Simulation summary

[PBEsol] CuAl3As2Te2 [P-4m2]: me* = 0.38 mₑ
[optB86b-vdW] Pd3PtP [C2/m]: ΔHf = -0.36 eV atom⁻¹
[PBEsol] ZnCd2Mg2Te5 [Cm]: mass density = 4.978 g/cc, mean nearest-neighbor separation = 2.730 Å, unit cell dimension a = 14.96 Å, unit-cell edge length b = 4.510 Å, c = 11.08 Å, cell angle beta (conventional cell) = 119.3 deg
[BEEF-vdW] HgPbTe2 [P4/mmm]: mean atomic volume = 33.3 Å3/atom
[vdW-DF-C09] Co2IrNb [Amm2]: average DOS within approximately ±0.2 eV of the Fermi level = 0.828 states/eV per atom
[r2SCAN] NiZr4Si4 [C2/m]: mean atomic volume = 16.7 Å3/atom
[MS2] InCuSc2O5 [P3m1] (remark: doubtful: it includes the strain energy of another functional's geometry): ΔHf = -2.34 eV atom⁻¹
[PBEsol+DMFT] Nb2CSe2 [R-3m]: largest long-lived d-shell local moment in the paramagnetic state = 0.000 μB, largest instantaneous d-shell magnetic moment = 1.671 μB, quasiparticle mass enhancement factor m*/mb = 1.054
[HSE06] BaSr3SeTe3 [Amm2], -2% biaxial strain in the (010) plane: maximum first-shell Ba–neighbour separation r_max = 3.431 Å, strain perpendicular to the (010) plane = 0.613 %
[WC] RuPdNi2B2 [Fmm2] (remark: doubtful: the average over energy may be far from the value at the Fermi level itself, and can even change the other way): average DOS within approximately ±0.2 eV of the Fermi level = 0.522 states/eV per atom
[PBEsol] PbMg4P2Sb2 [P4/mmm]: ΔHf = -0.19 eV atom⁻¹
[LDA] In2AuSc3 [P4/mmm]: mean atomic volume = 20.1 Å3/atom
[r2SCAN] In2PAs [Pm], biaxial ε∥ = +1.5%, (100) plane: unit cell dimension a = 7.275 Å, unit-cell edge length b = 4.312 Å, c = 10.55 Å, mass density = 5.051 g/cc, mean nearest-neighbor separation = 2.592 Å, shortest P–neighbor distance in the first coordination shell = 2.561 Å
[r2SCAN] CuMn2Ge [P4/mmm], parallel spins: total magnetic moment per atom = 1.63 μB per atom
[GFN1-xTB (tight binding)] Ga2Al4P5As [Cm]: ΘD (elastic) = 412.1 K
[rVV10] InSbTe3 [P3m1]: mean atomic volume = 33.7 Å3/atom